Calculated properties

At the r²SCAN+rVV10 level, RbPuSnS3 (space group P21/m) shows a mean atomic volume of 30.8 Å^3/atom.

At the DFT-r2SCAN level, Bi6 Ge1 Zr10 (space group P-31m) shows a mean atomic volume of 23.0 Å^3/atom.

According to DFT-r2SCAN, Ag1 B1 Ge1 O4 (space group I-4) has a mean atomic volume of 11.9 Å^3/atom.

According to DFT-r2SCAN, MgRh2Zn (space group P4/mmm) has a mean atomic volume of 13.9 Å^3/atom.

According to r²SCAN+rVV10, C10H13NO5 (space group P-1) has a mean atomic volume of 8.6 Å^3/atom.

According to r²SCAN+rVV10, La2 Rh1 Te1 (space group R-3m) has a mean atomic volume of 29.9 Å^3/atom.

According to r²SCAN+U, K2CrCl3F (space group Immm) has a mean atomic volume of 23.6 Å^3/atom.

At the DFT-r2SCAN level, Bi1 Cu2 O4 (space group Fddd) shows a mean atomic volume of 12.5 Å^3/atom.

At the DFT-r2SCAN level, O2 Sc3 Se2 (space group C2/m) shows a mean atomic volume of 17.1 Å^3/atom.

According to r²SCAN+rVV10, C24H34N2O12 (space group P-1) has a mean atomic volume of 8.9 Å^3/atom.

According to r²SCAN+rVV10, Br4 F2 Rb2 Tc1 (space group C2/m) has a mean atomic volume of 27.8 Å^3/atom.

At the DFT-r2SCAN level, Pd3AuSn2 (space group P-3m1) shows a mean atomic volume of 17.3 Å^3/atom.

According to r²SCAN+rVV10, ammonium azide (space group Pmna) has a mean atomic volume of 8.7 Å^3/atom.

At the DFT-r2SCAN level, Ag1 Pd8 Sn2 (space group Immm) shows a mean atomic volume of 16.6 Å^3/atom.

According to DFT-r2SCAN, Pd4Ag (space group R-3m) has a mean atomic volume of 15.4 Å^3/atom.

At the DFT-r2SCAN level, Co1 Mn1 Np1 P2 (space group I-4m2) shows a mean atomic volume of 14.7 Å^3/atom.